Calculated properties

tetragonal VAu$_3$ in P4/nmm
functional: r2SCAN
cell volume per atom: 17.0 A^3/atom

MnPt7Sb2 in I4/mmm
functional: r2SCAN
max. atomic-sphere spin moment m$_s$: 4.14 Bohr magnetons

B19 TiPd in Pmma
functional: r2SCAN
logarithmic volume derivative of the magnetic moment: 0.88
bulk modulus −V(∂P/∂V): 161 GPa

orthorhombic Sr$_2$PdAuAl$_4$ in Amm2
functional: r2SCAN
d$_{NN}$(Pd–Al): 2.55 Å
d$_{NN}$(Au–Al): 2.60 Å
d$_{NN}$(Sr–Pd): 3.13 Å
d$_{NN}$(Sr–Au): 3.17 Å